Simulation summary

Task: estimate the LDA result for rhombohedral GeS (germanium monosulfide) [R3m].
Answer: bulk modulus B0 58 GPa
In experiments on GeS (alpha-SnS type, Pnma), the bulk modulus is 40.7 GPa.